First-principles data

[r2SCAN] TiSi₂ (space group Cmcm), K replacing Ti: partial charge on potassium from Bader analysis = 0.43 e, K magnetic moment = 0 μB, trace of the relaxation volume tensor = 17.6 Å^3, minimum K-Si distance = 2.67 Å, minimum K-Ti distance = 3.29 Å